compound & space group & theory & remark & result \\
\hline
tetragonal ScRu$_{4}$Ga$_{4}$ & I4mm, #107 & r2SCAN & the magnetic order is undecided & site magnetic moment (max.) 0.25 Bohr magnetons; saturation magnetisation μ_0M_s 0.05 T; magnitude of the spin polarisation of the Fermi-level density of states 36 %; energy advantage of parallel spin alignment over the best alternative arrangement 0.0 meV per magnetic atom \\
Tl2MoO4 & C2 & r²SCAN+rVV10 & - & ΔH$_{f}$ -1.7 eV per atom \\
rhombohedral zinc metagermanate & R-3, #148 & r2SCAN & - & theoretical minimum direct energy gap 3.14 eV \\
rhombohedral Ti$_{5}$CN$_{3}$ & R3m, #160 & r2SCAN & the magnetic order is undecided & site magnetic moment (max.) 0.27 Bohr magnetons; saturation magnetisation μ_0M_s 0.00 T; magnitude of the spin polarisation of the Fermi-level density of states 0.00 %; energy advantage of parallel spin alignment over the best alternative arrangement -1 meV per magnetic atom \\